Calculated properties

A Zn atom (bonded to 4 O; 3.16 Å from the defect) at an O vacancy holding one H (charge -1; as H on metal; the missing O was bonded to 2 In and 1 Ga; nearest metals In at 1.9 Å, Ga at 1.9 Å, In at 2.1 Å, Zn at 3.9 Å and Zn at 3.9 Å) in amorphous InGaZnO4 of low density (5.53 g/cm³) was studied in LAK on r2SCAN geometries (remark: such values missed their lab check; a learned potential made the glass; metals trap two of the electrons, and in HSE06 such forms are almost never as stable as charge +1), where its quadrupole coupling C_Q of ⁶⁷Zn equals -8.5 MHz.